DFT results

- splitting of surface-bound HCHO into surface-bound CH2 and O on the ruthenium (0001) surface already carrying 1.9 cyclopentadienyl ligands per square nanometer, 1.59 nm² cell: r²SCAN+rVV10//rev-vdW-DF2 (remark: the same calculation in rev-vdW-DF2 missed its lab check on clean surfaces' barriers; any barrier to entering the layer is left out) saddle-point energy with respect to the gaseous reactant -0.64 eV